* alpha-quartz SiO2 (P3221), Al on Si's site next to C on Si's site, charge -1, C1 symmetry, local vibrational mode: the highest of 5, mainly a stretch of O-C: r²SCAN (remark: its lab check passed, but had no case like this; may lie within the host's longitudinal optical band) harmonic vibrational wavenumber 1268 1/cm, harmonic LVM frequency (defect carbon as ¹³C instead of ¹²C) 1250 1/cm, ω_harm (¹⁶O→¹⁸O, one O at 1.32 Å from defect C) 1249 1/cm
* InGaZnO4 (P2/m), vacancy of In, Ga and Zn ordered in rows, charge 0, spin 1/2, on the In site with 6 O at a mean 2.19 Å, about C1 symmetry, nucleus: O with 1 Ga at 1.87 Å and 2 Zn at 1.95 to 1.97 Å, 3.55 Å from the atom with the most spin: HSE (remark: the state is in doubt) ¹⁷O HFC principal value A_ii (lowest in magnitude) -1.06 MHz, ¹⁷O A-tensor eigenvalue of intermediate magnitude -1.14 MHz, largest-magnitude principal value of the ¹⁷O hyperfine tensor -8.09 MHz, core-polarisation term of the isotropic ¹⁷O HFCC 1.77 MHz